Computed values

formula & symmetry & theory & remark & magnetic moment [μB/atom] \\
\hline
In$_4$As$_3$Se & No. 121 & r2SCAN+rVV10 & - & 0.0 \\
Y$_3$Ge$_2$ & No. 127 & r2SCAN+rVV10 & the magnetic order is undecided & 0.1 \\